MACE-MPA-0 (machine-learned potential) predicts that Ag<sub>2</sub>CdZrSSe<sub>3</sub> in Amm2 has a lowest optical phonon at the zone centre (negative if imaginary) of 12.42 cm⁻¹.
HSE06 predicts that LuTaN2O in P4mm (at 10 GPa) has a volume of 12.6 Å³/atom.
PET-OMAD-S (machine-learned potential) predicts that Pb3SnMgTe5 in R3m (-2% uniaxial strain along [11-20]) has an energy relative to the unstrained cell of 1.456 meV/atom and a uniaxial stress, positive in tension of -0.733 GPa.
PBEsol predicts that BaZnAlGa2 in Imm2 (remark: without LO-TO splitting) has a highest zone-center phonon of 238 cm-1.
r2SCAN predicts that Cs2CuAuCl2Br4 in I4/mmm (-2% uniaxial strain along [100]) has a volume of 31.4 Å³/atom.
MACE-MPA-0 (machine-learned potential) gives Ni<sub>2</sub>B<sub>3</sub> in P6<sub>3</sub>/mmc (remark: doubtful: it relaxed to a cell whose proportions differ from the given one's by over 8%) a volume of 8.2 Å³/atom.
PBEsol+DMFT gives Fe<sub>5</sub>PdNi<sub>6</sub> in Cmmm (-4.5% uniaxial strain along [100]) a largest lasting moment of a d shell in the paramagnet of 2.349 μB and a largest instantaneous moment of a d shell of 2.646 μB.
DSH gives C<sub>16</sub>H<sub>20</sub>S<sub>2</sub> in P-1 (at 1 GPa) a theoretical band gap of 4.47 eV.